Calculated properties

formula, space group, theory, remark, alloy formation enthalpy from the R3 parent compounds MoCo3Si4 and MoCo3Ge4 [meV/atom]
MoCo3Si2Ge2, P1, rMS-RPBEl, doubtful: it includes the strain energy of another functional's geometry, 20.10
MoCo3SiGe3, P1, WC, doubtful: it includes the strain energy of another functional's geometry, 9.961